Calculated properties

## C8H12Li2N2O13 (P2_1/m)
r2SCAN+rVV10 results
energy above the convex hull: 116 meV atom⁻¹
energy of cohesion: 4.77 eV atom⁻¹
mass density: 1.85 g/cc

## GdPd2Th (Amm2)
DFT (r2SCAN) results
Fermi-level density of states g(EF) in the presence of SOC: 0.70 per eV per atom

## RuSc10Zn3 (P6_3/mmc), Ru-99 Mossbauer data
DFT (r2SCAN) results
Ru isomer shift relative to Ru metal: 0.51 mm/s
electric quadrupole interaction parameter eQV_zz for ruthenium: 1.08 mm/s
Vzz(Ru): 13.9 ×10²¹ V/m²
EFG asymmetry (Ru): 0.00

## HfNa2Pb3S6 (C2/m)
DFT (r2SCAN) results
effective mass mn* for electrons 13° away from the a axis: 0.42 m0
conduction-band effective mass along b: 0.94 m0
effective mass of electrons at an angle of 13° to the normal of the ab plane: 1.6 m0